Within HSE06+D3(BJ)//r2SCAN+rVV10, a 4-atom Sb cluster on a free monolayer of MoS2, with one top S in 16 missing (lowest form found, unreacted with the surface) (remark: the same calculation in r2SCAN+rVV10 missed its lab check) is found to have a cluster binding energy per atom with respect to atoms in vacuum (> 0 if bound) of 2.97 eV.

The reaction O-GaMe2* + O3 → O-GaMe(OOOMe)* (oxidant's insertion; following O-H* + GaMe3 → O-GaMe2* + CH4; the grafted Ga is bonded to one O and one OH of the surface) on β-phase Ga2O3(010) surface after hydroxylation, with areal densities of 5.8 nm⁻² for terminal OH and 5.8 nm⁻² for bridging OH (periodic surface cell, 1.37 nm²) was studied in RPBE//r2SCAN+rVV10 (remark: not checked against measurements), where its reaction energy from separated reactants to product equals -2.40 eV.

A B dopant on a P site in zinc-blende aluminium phosphide (F-43m) was studied in r²SCAN (remark: this charge state isn't settled), where its minimum B–Al interatomic distance in charge state 0 equals 2.15 angstrom and its off-center distance of the B dopant, charge state 0 equals 0.07 angstrom.

Within r2SCAN+rVV10, the reaction H(g) + H* → H2(g) (abstraction by a radical) at a surface Ge atom next to Si on hydrogen-covered silicon (001) 2×1 surface (periodic surface cell, 2.36 nm²) (remark: this method missed its lab check on barriers; no saddle was found) is found to have an activation energy from the start of the reaction path of 0.00 eV.

Within r²SCAN, an extra Bi atom in OSG (SiCOH) with a methyl group on every Si (q = -1, average of the lowest-energy sites of the cells) (remark: this method missed its lab check; the glass is a bond-switching model) is found to have a dNN of Bi of 2.32 angstrom.

gaseous MnOBr⁻ (anion of: bromooxomanganese) was studied in ωB97M-V//ωB97X-D3(BJ), where its multiplicity of the electronic ground state equals 6.

the solution equilibrium Br^- + [Ga(H2O)6]^3+ <=> [GaBr(H2O)5]^2+ + H2O with water as the solvent was studied in PBE0-D3(BJ)/SMD//B3LYP-D4 with 12 explicit outer waters (remark: the same calculation in ωB97M-V/SMD missed its lab check; the method's mean absolute error on like measurements is 2.2 log units), where its log10 K_assoc at T = 25 °C equals -2.7.

Within r²SCAN, an O atom (bonded to 4 Zn; 3.17 Å from the defect) at an O vacancy holding two H (charge +2; as one H on metal and a hydroxyl; the missing O was bonded to 1 Ga and 2 Zn; nearest metals Ga at 1.8 Å, Zn at 1.9 Å, Zn at 2.9 Å, Ga at 3.3 Å and Zn at 3.4 Å) in a-InGaZnO (In:Ga:Zn = 1:1:4) (remark: not checked against measurements; a learned potential made the glass; without the cell's charged background, about 0.2 eV higher per unit of positive charge; with the core hole its sign may differ) is found to have an initial-state oxygen 1s core-electron binding energy minus its mean value in the film without defects of 0.10 eV and an initial-state contribution to the O 1s binding energy shift, referenced to the same atom with no defect present of 0.09 eV.

Ni(iPr-dad)2 adsorbed on Ni(111) (iPr-dad: 1,4-diisopropyl-1,4-diazabutadiene) was studied in detailed balance with unit sticking on rev-vdW-DF2 (remark: this method missed its lab check on binding energies), where its lg(k_des/s⁻¹) at T = 200 °C equals -2.2, its lg(k_des/s⁻¹) at T = 300 °C equals 1.8 and its lg(k_des/s⁻¹) at T = 400 °C equals 4.5.

the gas-phase dissociative ionization e⁻ + ReO2(NMe2) → ReO(NMe2)⁺ + O + 2 e⁻ was studied in B2GP-PLYP-D3(BJ)//ωB97X-D3(BJ) (remark: not checked against measurements), where its Eth (thermochemical, 0 K) equals 14.80 eV.

the gas-phase ion-pair formation e⁻ + Mg(tBu)Cl → Mg(tBu)⁺ + Cl⁻ + e⁻ was studied in PBE0-D3(BJ)//ωB97X-D3(BJ) (remark: not checked against measurements), where its Eth (thermochemical, 0 K) equals 7.40 eV.

Within rev-vdW-DF2, B at a subsurface interstitial site of Al-terminated RuAl(100) (B in its lowest-energy position at depths up to 2.15 Å, 1.4 atoms nm⁻²) (remark: metastable, as a structure with a displaced host atom lies lower) is found to have a maximum atomic displacement d_max in the host of 0.96 angstrom and an energy cost of distorting the host lattice of 1.66 eV.

Within rev-vdW-DF2, the reaction CH3NC(CH2)NCH2* → CH3NC(CH2)N* + CH2* on Si-terminated NiSi2(111) is found to have a r(C···N) of the scissile bond in the transition structure of 2.00 angstrom, an imaginary frequency of the transition state (magnitude, rigid slab) of 358 cm⁻¹, a net adsorbate charge at the transition state from Bader analysis of -2.32 e and a ZPVE correction to the forward barrier height of -0.07 eV.

gaseous BF3(thf) (name: trifluoro(tetrahydrofuran)boron) was studied in ωB97X-D3(BJ), where its maximum F-B-O angle equals 104 deg.

Within r²SCAN, B-doped SiGe (F-43m, 8.7×10²⁰ cm⁻³, 3.7% of Ge sites substituted) (ordered-alloy model, periodic arrangement of neutral dopant atoms, cell size and shape as in the undoped r2SCAN bulk) (remark: the same calculation in HSE06 missed its lab check) is found to have an effect of spin-orbit interaction on the optical effective mass m*_opt (pure host, rigid bands, equal hole count) of 8 %.

Within HSE06 ΔSCF on r2SCAN+rVV10 geometries, an N atom (bonded to 2 C, and to Si of the surface) of intact adsorbed pyridine on dried non-crystalline SiO2 with strained, surface-exposed Si and free OH at an areal density of 1.4 nm⁻² (adsorbed at an areal density of 0.69/nm²) (remark: its lab check passed, but had no case like this; one small patch, and a learned potential made the glass; the surface is metastable, as it has a lower form) is found to have a N 1s binding energy (referenced to the vacuum level of the adsorbate-free surface, calibrated to one measured line) of 407.09 eV.

the reaction HfF(OH)2(g) + e⁻ → HfF(OH)(g) + OH⁺(g) + 2e⁻ was studied in CCSD(T)//ωB97X-D3(BJ) (remark: not checked against measurements), where its Eth (thermochemical, 0 K) equals 18.28 eV.

Within r²SCAN, the Σ59 (7-13)[11-2] symmetric tilt grain boundary in fcc Al (remark: this method missed its lab check) is found to have an EGB of 0.649 J/m2 and an interfacial excess volume per unit area of 0.48 angstrom.

A C–P defect pair (C_N–P_Si) in beta-silicon nitride (Cs geometry, charge q = +1) was studied in r²SCAN, where its ⟨d(P–N)⟩ over 3 N neighbors of the defect P equals 1.663 angstrom, its C–P bond length at the defect equals 1.741 angstrom and its net spin magnetic moment equals 1 Bohr magnetons.

Within HSE06 ΔSCF on r2SCAN geometries, C on O's site next to interstitial H in monoclinic HfO2 (P21/c) (charge +1, on the O site with 3 Hf at 2.04 to 2.14 Å, atom: O with 1 C at 1.53 Å and 3 Hf at 2.15 to 2.21 Å, 1.5 Å from the defect) (remark: such values missed their lab check) is found to have an O 1s core-level shift relative to the same site in the perfect crystal of 1.87 eV and an O 1s core-level shift with respect to the site-averaged pristine bulk value of 1.61 eV.

Within scalar-relativistic r2SCAN, the O + Zr system (two neutral atoms in free space) (lowest electronic state found, unrestricted calculation) is found to have an excess of α over β electrons at an interatomic distance of 0.45 Å of 2, an excess of α over β electrons at an interatomic distance of 0.5 Å of 2, an excess of α over β electrons at an interatomic distance of 0.6 Å of 2, an excess of α over β electrons at an interatomic distance of 0.9 Å of 2, an excess of α over β electrons at an interatomic distance of 1 Å of 2 and an excess of α over β electrons at an interatomic distance of 1.1 Å of 2.

Within PBEsol + Boltzmann transport with a constant mean free path, Ag3 Ga8 Y3 (Immm) (r2SCAN-optimized geometry with lattice parameters a < b < c) (remark: the same calculation in r2SCAN missed its lab check) is found to have a Hall carrier concentration nH at 295 K (from the magnitude of the mean RH) of 0.511 ×10²² cm⁻³ and a 295 K Hall mobility per nm of MFP of 3.75 cm²/(V s).

Within r²SCAN, an Al dopant on a W site in WN (tungsten mononitride) (Pm-3m) is found to have a Bader charge on Al of 2.38 e, a local magnetic moment on Al of 0.0 Bohr magnetons, a relaxation volume of -2.7 Å3 and a nearest Al–N separation of 2.02 angstrom.

The reaction Sr-O + H2O → Sr-OH + H-O of one molecule with one Sr-O bond in amorphous SrTiO3 (at one 2.41 Å bond picked for a low product, with the attacked Sr bonded to 7 O, and the leaving O to 1 Ti and 3 Sr at angles of 98°, 112° and 116° to the bond) was studied in rev-vdW-DF2 on r2SCAN+rVV10 geometries (remark: the same calculation in r2SCAN+rVV10 missed its lab check on reaction energies; a learned potential made the glass; other bonds change too; the search is unsure in glasses with a metal; the attacked bond doesn't fully break), where its net reaction energy E_rxn (reference: molecule in vacuum and empty glass matrix, negative values favorable) equals -0.91 eV.